DFT results

compound  space group  case  theory  remark  result
Sc6RuBi2  P-62m  neutral H interstitial, 27-atom cell, from the pure elements  r2SCAN+SOC  doubtful: it includes the strain energy of another functional's geometry  formation energy -0.87 eV
Zr2Ti2Si3GeTe4  Fmm2  -  DFT (PBEsol)  -  ρ 6.633 g/cm3; nearest-neighbor distance averaged over all atoms 2.720 Å; lattice parameter along the a axis 7.316 Å; b lattice parameter 7.318 Å; lattice constant c 17.69 Å; mean Ge–neighbor distance (8 nearest neighbors) 2.673 Å
Sr3MnN3  P63/m  S substituting for N, 1 in 12  WC  -  electronic density of states near the Fermi level (within about 0.4 eV) 0.485 states/eV per atom; near-EF spin polarization 48.88 %; total spin moment per cell 6.418 Bohr magnetons; highest spin magnetic moment among all atomic sites 1.837 Bohr magnetons
BaPb3  R-3m  (0001) face, 5.7 Å film  PET-OMAD-S (machine-learned potential)  -  surface energy σ 0.30 J/m²
Sc2In3N5  R3m  (11-20) face, 7.0 Å film  DFT (PBEsol)  -  ionization potential 4.55 eV
LaScGa6  P4/mmm  -  HSE12s  -  electronic density of states near the Fermi level (within about 0.4 eV) 0.372 states/eV per atom
BaSrBi2NiTe2O12  R3  -  DFT (PBEsol)  -  highest spin magnetic moment among all atomic sites 1.526 Bohr magnetons; mixing energy relative to Ba2Bi2NiTe2O12 and Sr2Bi2NiTe2O12 in the R-3 structure 3.154 meV/atom
Cu2SiSe3  Imm2  neutral Se_Cu center, 30-atom cell  r2SCAN meta-GGA  -  electronic density of states near the Fermi level (within about 0.4 eV) 0.284 states/eV per atom
CoRhAs2  P2_1/m  (010) face, 3.5 Å film  r2SCAN-L  doubtful: it includes the strain energy of another functional's geometry  surface energy σ 0.45 J/m²
Ga7P3As4  Imm2  neutral Va_As center (site 1 of 4), 28-atom cell, from the pure elements  r2SCAN+D4  doubtful: it includes the strain energy of another functional's geometry  formation energy 3.66 eV
TiVC  I4_1md  -  r2SCAN meta-GGA  -  electronic density of states near the Fermi level (within about 0.4 eV) 0.655 states/eV per atom
Ba2FeNbO6  P4/mmm  -  r2SCAN meta-GGA  not the ground state  electronic density of states near the Fermi level (within about 0.4 eV) 0.138 states/eV per atom; near-EF spin polarization -52.08 %; highest spin magnetic moment among all atomic sites 3.928 Bohr magnetons
Sc2C  P-3m1  Si_C center, 1 in 9  PET-OMat-S (machine-learned potential)  -  energy of substitution 1.61 eV
Cu2Al5  R-3m  neutral Al_Cu center, 49-atom cell  r2SCAN meta-GGA  -  electronic density of states near the Fermi level (within about 0.4 eV) 0.331 states/eV per atom
Ba3Au4Cu2  C2/m  -  HSE06 hybrid DFT  doubtful: it includes the strain energy of another functional's geometry  formation energy -0.54 eV per atom
Ca2FeN2  C2/m  (001) face, 5.6 Å film  DFT (PBEsol)  not the ground state  nearest-neighbor distance averaged over all atoms 1.992 Å; film thickness t from the outermost nuclear positions 4.601 Å; shortest interatomic distance 1.743 Å